First-principles data

At the r2SCAN level, Tl3VO4 (thallium vanadium oxide) in I-42m, no. 121 shows a density of 7.73 g/cm³, an energy above competing phases of 71 meV/atom and a cohesive energy of 4.39 eV/atom.